Calculated properties

When a single Mo adatom at an Ag-substituted close-packed step of Mo(110), with every second edge atom replaced by Ag is calculated with r2SCAN+rVV10 (remark: the adatom is metastable, as it's lower once it enters or rearranges the surface; the slab's magnetism may be an artefact; the added element's arrangement is assumed), the shortest distance to an Mo atom at the bottom of the step is 2.41 Å, the net Bader charge at the bottom of the step is -0.10 e and the Hirshfeld spin moment, absolute value, at the step's foot is 0.02 μ_B.